## amorphous SiO2 surface with 4.1 OH groups per nm², band of the O-H stretch of hydrogen-bonded OH bonded to Si (the lower in wavenumber of 2 such; one mode per cell) at the reacting site after the step O-H* + O-Hf(OH)3* → (O)2Hf(OH)2* + H2O (earlier: HfCl4 binds at O-H and loses Cl as HCl, then H2O replaces the grafted group's Cl with OH, releasing HCl (three times)), 1.5 nm² cell
r2SCAN+rVV10 results
remark: one small patch, and a learned potential made the glass; the product may have lower forms
mean length of the stretching bonds: 0.988 Å
Cartesian force constant between the bond's two atoms (along the bond): 36.8 eV/Å²
hydrogen-bond length from H to O: 1.64 Å